The reaction O-[C6H15Si]* + Hf(NMe2)4 → O-Hf(NMe2)3* + [C6H15Si]NMe2 (Hf(NMe2)4 = tetrakis(dimethylamido)hafnium) at a full inhibitor layer of butyl(dimethylamino)dimethylsilane (bound by SiMe2(nBu)(NMe2) + H* → SiC6H15* + C2H7N; 2.5 per nm²), less one molecule per cell, on amorphous HfO2 with 6.7 OH per nm² (1.19 nm² cell, gas at 10 Pa) was studied in transition-state theory on rev-vdW-DF2//r2SCAN+rVV10 (remark: not checked against measurements; from a constrained structure, not a true saddle; one patch of a glass that a learned potential made; other bonds change too; with estimated vibrations), where its base-10 logarithm of the per-site net rate in s⁻¹ at 150 °C, assuming no competing reactions equals -24.6, its base-10 logarithm of the per-site net rate in s⁻¹ at 250 °C, assuming no competing reactions equals -21.2 and its base-10 logarithm of the per-site net rate in s⁻¹ at 350 °C, assuming no competing reactions equals -18.9.

The reaction TiI4 → TiI3* + I* at a full inhibitor layer of aniline (bound by aniline → C6H6N* + ½ H2; 1.9 per nm²), less one molecule per cell, on bare Ru(0001) (1.57 nm² cell, gas at 10 Pa) was studied in transition-state theory on r2SCAN+rVV10 (remark: not checked against measurements; an unconfirmed saddle; other bonds change too; with estimated vibrations), where its base-10 logarithm of the per-site net rate in s⁻¹ at 250 °C, assuming no competing reactions equals 4.0, its base-10 logarithm of the per-site net rate in s⁻¹ at 400 °C, assuming no competing reactions equals 3.9 and its base-10 logarithm of the per-site net rate in s⁻¹ at 550 °C, assuming no competing reactions equals 3.9.

Within transition-state theory on r2SCAN+rVV10, the reaction N-H* + Ru(tmm)(CO)3 → N-Ru(CO)3(tmm·H)* (Ru(tmm)(CO)3 = tricarbonyl(trimethylenemethane)ruthenium) at a full inhibitor layer of pinacolborane (bound by HBpin + H* → BC6H12O2* + H2; 1.7 per nm²) on amorphous Si3N4 with 4.3 NH2 and 4.3 NH per nm² (1.16 nm² cell, gas at 10 Pa) (remark: not checked against measurements; its edge-sharing tetrahedra may be unusually reactive; one patch of a glass that a learned potential made; the product can fall back, so it assumes a further step that takes 1 s; the slab has a lower form; with estimated vibrations) is found to have a base-10 logarithm of the per-site net rate in s⁻¹ at 150 °C, assuming no competing reactions of -16.8, a base-10 logarithm of the per-site net rate in s⁻¹ at 250 °C, assuming no competing reactions of -16.2 and a base-10 logarithm of the per-site net rate in s⁻¹ at 350 °C, assuming no competing reactions of -15.8.

Within transition-state theory on HSE06-D3(BJ)//r2SCAN+rVV10, the reaction MoO2(acac)* + H2 → MoHO(OH)(acac)* on a-Ta$_2$O$_5$ (4.7 OH/nm²) bearing O-MoO$_2$(acac)* formed by O-H* + MoO$_2$(acac)2 → O-MoO$_2$(acac)* + Hacac (1.27 nm² cell, gas at 10 Pa) (remark: not checked against measurements; one patch of a glass that a learned potential made; the precursor's own reaction is doubtful; the product can fall back, so it assumes a further step that takes 1 s; the reference surface relaxed to a lower form; the slab has a lower form; with estimated vibrations) is found to have a base-10 logarithm of the per-site net rate in s⁻¹ at 150 °C, assuming no competing reactions of -21.1, a base-10 logarithm of the per-site net rate in s⁻¹ at 250 °C, assuming no competing reactions of -19.2, a base-10 logarithm of the per-site net rate in s⁻¹ at 350 °C, assuming no competing reactions of -18.0 and a base-10 logarithm of the per-site net rate in s⁻¹ at 450 °C, assuming no competing reactions of -17.0.